Calculated properties

polar Pca2₁ ZrO<sub>2</sub> containing Gd on 6.25% of cation sites together with compensating O-site vacancies on 1.56% of O sites, epitaxially strained to the (001) plane of the polar phase at -1% biaxial strain, in its own lowest-energy orientation, single Zr<sub>30</sub>Gd<sub>2</sub>O<sub>63</sub> SQS; r²SCAN+rVV10; effective coordination number of Gd: 6.9; mean bond length of Gd: 2.317 Å; effective coordination number of Zr: 6.6; mean bond length of Zr: 2.136 Å; effective coordination number of O: 3.4; mean bond length of O: 2.141 Å